- K₂PbMnI₆ [R-3, no. 148]: r²SCAN+U+rVV10 in-plane electron effective mass m*<sub>ab</sub> 0.79 m₀, electron effective mass along the c axis 0.67 m₀
- Fe5O4F8 [Cmmm]: r²SCAN+U electron effective mass along the c axis 1.0 m₀, m<sub>e</sub>* along a 1.3 m₀, b-axis electron effective mass 24 m₀
- Sr<sub>4</sub>Nb<sub>2</sub>O<sub>9</sub> [P-1]: r2SCAN meta-GGA b-axis electron effective mass 0.54 m₀, effective electron mass along a* 3.5 m₀
- Cu2HgSiTe2Se2 [Fmm2]: r²SCAN+rVV10 b-axis electron effective mass 0.089 m₀, m<sub>e</sub>* along a 0.15 m₀, electron effective mass along the c axis 0.35 m₀
- Rb<sub>4</sub>Mn<sub>3</sub>F<sub>10</sub> [I4/mmm]: r²SCAN+U in-plane electron effective mass m*<sub>ab</sub> 0.49 m₀, electron effective mass along the c axis 0.57 m₀
- Rb<sub>3</sub>SrCd<sub>2</sub>Cl<sub>9</sub> [P-3m1]: r²SCAN+rVV10 in-plane electron effective mass m*<sub>ab</sub> 0.35 m₀, electron effective mass along the c axis 0.54 m₀
- K3Tl3MnO8 [R-3m]: r2SCAN meta-GGA in-plane electron effective mass m*<sub>ab</sub> 0.37 m₀, electron effective mass along the c axis 0.74 m₀
- alpha-uranyl hydroxide: r²SCAN+rVV10 electron effective mass along the c axis 2.9 m₀, m<sub>e</sub>* along a 3.0 m₀
- NdYBr<sub>5</sub> [P2<sub>1</sub>/m]: r²SCAN+rVV10 b-axis electron effective mass 0.85 m₀, electron mass 2° off the a-axis 2.2 m₀, electron effective mass along a direction 2° from the reciprocal axis c* 10 m₀
- MgZn<sub>2</sub>IrO<sub>6</sub> [R3]: r2SCAN meta-GGA in-plane electron effective mass m*<sub>ab</sub> 1.5 m₀, electron effective mass along the c axis 1.6 m₀
- Mg<sub>2</sub>InCr<sub>3</sub>S<sub>8</sub> [R-3m]: r2SCAN meta-GGA in-plane electron effective mass m*<sub>ab</sub> 0.81 m₀, electron effective mass along the c axis 30 m₀
- K<sub>4</sub>RuH<sub>6</sub> [R-3c]: r2SCAN meta-GGA in-plane electron effective mass m*<sub>ab</sub> 0.63 m₀, electron effective mass along the c axis 0.47 m₀
- Cs<sub>2</sub>DyTmSe<sub>4</sub> [P2/m]: r²SCAN+rVV10 b-axis electron effective mass 0.41 m₀, m<sub>e</sub>* along a 0.43 m₀, out-of-plane (⊥ ab) electron effective mass m* 0.55 m₀
- BaTi<sub>6</sub>O<sub>12</sub> [C2/m]: r²SCAN+U b-axis electron effective mass 5.5 m₀, electron effective mass along a direction 20° from the reciprocal axis c* 6.8 m₀, electron mass 20° off the a-axis 12 m₀
- Ca<sub>3</sub>MgNp<sub>2</sub>N<sub>6</sub> [C2/m]: r2SCAN meta-GGA b-axis electron effective mass 0.49 m₀, m<sub>e</sub>* (10° from [001]) 0.90 m₀, conduction-band effective mass 10° off the bc-plane normal 2.6 m₀
- AgAuO<sub>2</sub> [C2/m]: r²SCAN+rVV10 b-axis electron effective mass 0.76 m₀, electron effective mass along a direction 10° from the reciprocal axis c* 1.0 m₀, electron mass 10° off the a-axis 4.2 m₀
- BaSrCoWO6 [R3m]: r²SCAN+U in-plane electron effective mass m*<sub>ab</sub> 1.8 m₀, electron effective mass along the c axis 2.1 m₀
- La<sub>5</sub>O<sub>4</sub>(SeO<sub>3</sub>)<sub>2</sub>Br<sub>3</sub> [C2/m]: r2SCAN meta-GGA b-axis electron effective mass 1.3 m₀, electron effective mass along a direction 6° from the reciprocal axis c* 3.5 m₀, electron mass 6° off the a-axis 5.6 m₀
- C8H6CrO3 [P21/c]: r²SCAN+rVV10 conduction-band effective mass along the [101] axis 7.2 m₀, b-axis electron effective mass 9.7 m₀
- K<sub>5</sub>Tl(CO<sub>3</sub>)Se<sub>3</sub> [P-1]: r2SCAN meta-GGA m<sub>e</sub>* at 2° from b 0.60 m₀, electron effective mass at 15° from [10−1] 0.77 m₀, conduction-band effective mass 25° off the bc-plane normal 1.1 m₀
- K<sub>2</sub>LiGeCl<sub>5</sub> [Cmc2<sub>1</sub>]: r²SCAN+rVV10 m<sub>e</sub>* along a 1.3 m₀, electron effective mass along the c axis 1.8 m₀
- Sr<sub>2</sub>CdRhO<sub>6</sub> [P2<sub>1</sub>/c]: r2SCAN meta-GGA electron mass 10° off the a-axis 3.0 m₀, electron effective mass along a direction 10° from the reciprocal axis c* 7.5 m₀
- Sr2AuO2Cl [R-3m]: r2SCAN meta-GGA in-plane electron effective mass m*<sub>ab</sub> 0.48 m₀, electron effective mass along the c axis 19 m₀
- RbTmHgTe3 [Cmcm]: r²SCAN+rVV10 m<sub>e</sub>* along a 0.19 m₀, electron effective mass along the c axis 0.45 m₀, b-axis electron effective mass 0.92 m₀
- CuMn<sub>2</sub>Ti<sub>3</sub>(PO<sub>4</sub>)<sub>6</sub> [P1]: r²SCAN+U electron effective mass at 10° from [011] 12 m₀, electron effective mass at 22° from [110] 31 m₀
- Ba<sub>6</sub>SnGe<sub>2</sub> [Immm]: r2SCAN meta-GGA m<sub>e</sub>* along a 0.53 m₀, b-axis electron effective mass 1.9 m₀, electron effective mass along the c axis 2.1 m₀
- C9H6N2O3 [P21/c]: r²SCAN+rVV10 conduction-band effective mass 17° off the bc-plane normal 12 m₀, b-axis electron effective mass 23 m₀
- CaPuTiO6 [P-31c]: r2SCAN meta-GGA in-plane electron effective mass m*<sub>ab</sub> 13 m₀, electron effective mass along the c axis 37 m₀
- In<sub>12</sub>Ga<sub>4</sub>Ir<sub>2</sub>O<sub>15</sub> [Pnn2]: r2SCAN meta-GGA b-axis electron effective mass 0.20 m₀, electron effective mass along the c axis 0.24 m₀, m<sub>e</sub>* along a 0.25 m₀
- RhF<sub>4</sub> (rhodium tetrafluoride) [Cmmm]: r²SCAN+rVV10 b-axis electron effective mass 23 m₀, electron effective mass along the c axis 27 m₀
- Th<sub>4</sub>UO<sub>10</sub> [R-3m]: r²SCAN+U in-plane electron effective mass m*<sub>ab</sub> 3.7 m₀
- ScInSe3 [Cmc21]: r²SCAN+rVV10 electron effective mass along the c axis 0.25 m₀, m<sub>e</sub>* along a 0.51 m₀